| crystal | system | theory | remark | result |
|---|---|---|---|---|
| bare AlN(10-10) | Co atom (in C12H10Co2O6; bonded to 6 C) of reacted dicobalt hexacarbonyl tert-butylacetylene (rearranged), coverage 0.59 per nm² | HSE06 ΔSCF on r2SCAN+rVV10 geometries | its lab check passed, but had no case like this; its calibration, in a metal, may not carry over; other products may be lower; less sure, as electrons probably drifted into a level that the hole pulls down; less sure for a transition metal in a compound | BE(Co 2p3/2) relative to E_vac of the surface prior to adsorption (single-line experimental calibration) 786.16 eV |
| pristine Rh(111) | Co atom (bonded to H, 4 C and Co, and to Rh of the surface) of intact adsorbed dicobalt hexacarbonyl tert-butylacetylene, surface concentration Γ = 1.01 nm⁻² | PBEsol ΔSCF on r2SCAN+rVV10 geometries | its lab check passed, but had no case like this; partly dissociated, with a bond stretched by over 18%; its calibration, in a metal, may not carry over; at best metastable, as a reacted form is lower; less sure for a transition metal in a compound | Co 2p3/2 binding energy (referenced to the Fermi level, calibrated to one measured line) 778.89 eV |
| pristine Ir(111) | Co atom (in C10H9Co2O4; bonded to 3 C and Co, and to 2 Ir of the surface; one of 2 alike) of reacted dicobalt hexacarbonyl tert-butylacetylene (split into C10H9Co2O4 (on Ir), 2 × CO (on Ir) and H (on Ir)), surface concentration Γ = 0.63 nm⁻² | r2SCAN ΔSCF on r2SCAN+rVV10 geometries | its lab check passed, but had no case like this; its calibration, in a metal, may not carry over; other products may be lower; less sure for a transition metal in a compound | Co 2p3/2 binding energy (referenced to the Fermi level, calibrated to one measured line) 778.68 eV |